Computed values

| Formula | Symmetry | System | Method | Remark | Electron effective mass [mₑ] | observed |
|---|---|---|---|---|---|---|
| HfNiSi | R-3m, no. 166 | - | r²SCAN | doubtful: the gap is so narrow that the bands may be inverted | 3.20 | - |
| PbCdBr2I2 | C2/m, no. 12 | two-dimensional structure, 4 layers | PBEsol+D3(BJ) | - | 0.38 | - |
| RbCdInI5Br | P1, no. 1 | - | r²SCAN | - | 0.65 | - |
| BaHfAsPO8 | Cm, no. 8 | - | HSE | doubtful | 0.64 | - |
| Li2TeCl6 | P-31m, no. 162 | - | r2SCAN+D3(BJ) | - | 1.10 | - |
| CsKC2N10O4 | P1, no. 1 | - | GGA-PBEsol | doubtful | 7.83 | - |
| Al4CS4 | Cmc21, no. 36 | - | r²SCAN | - | 0.35 | - |
| InGa4As2Sb3 | I-4m2 | - | HISS | - | 0.05 | - |
| SbSeCl | P21/m | sheet, 1 layer | EV93 | - | 0.32 | - |
| CdI2-type CaI2 | - | two-dimensional structure, 1 layer | r2SCAN+D3(BJ)-ATM | - | 0.64 | - |
| Pb2CdO2Cl2 | C2/m, no. 12 | two-dimensional structure, 1 layer | optB88-vdW | - | 0.79 | - |
| Nb2O5 | P21/m, no. 11 | - | MS1 | doubtful | 1.03 | Nb2O5 (phase not stated): electron mass = 3 m_e (density-of-states) |
| La2YIn3Se5S | P1, no. 1 | - | r²SCAN | - | 0.78 | - |
| Pd2GeO6 | C2/m, no. 12 | two-dimensional structure, 1 layer | HLE16 | - | 1.90 | - |
| Rb2NbO3F | I4mm, no. 107 | - | GAM | doubtful | 0.46 | - |
| Zn2TeSe | Pmc21, no. 26 | - | GGA-PBEsol | - | 0.09 | - |
| Rb5ClI4 | Immm, no. 71 | - | GGA-PBEsol | - | 0.34 | - |
| Ca2AsH | P4/nmm, no. 129 | - | SCAN+rVV10 | - | 0.58 | - |
| RbMgP | P4/nmm | - | TASK | - | 0.42 | - |
| Ti4Mn4Co4SnGe3 | P-43m, no. 215 | - | r²SCAN | doubtful: the gap is so narrow that the bands may be inverted | 2.36 | - |
| BiSb5SeTe8 | Cm | sheet, 2 layers | rVV10 | - | 0.09 | - |
| In4Se3S | P2/m, no. 10 | two-dimensional structure, 1 layer | r2SCAN+D3(BJ) | - | 0.21 | - |
| Y4Hf3O12 | P-1, no. 2 | - | GGA-PBEsol | doubtful | 1.61 | - |
| InGa5Te4S2 | Cm, no. 8 | two-dimensional structure, 3 layers | BEEF-vdW | - | 0.32 | - |